## SrAg$_{4}$Au$_{2}$ (Cmmm)
r²SCAN results
elastic constant (C11): 94.2 GPa
elastic constant (C12): 71.4 GPa
elastic constant (C13): 62.6 GPa
elastic constant (C22): 121 GPa
elastic constant (C23): 74.8 GPa
elastic constant (C33): 94.1 GPa

## K$_{2}$P$_{2}$O$_{5}$F$_{2}$ (C2/c)
r²SCAN results
electrons per atom (filled shells, K 3p): 6.0
band centre from the valence band top (filled shells, K 3p): -10.51 eV
electrons per atom (filled shells, P 3p): 1.1
band centre from the valence band top (filled shells, P 3p): -4.94 eV
electrons per atom (filled shells, O 2p): 5.0
band centre from the valence band top (filled shells, O 2p): -2.20 eV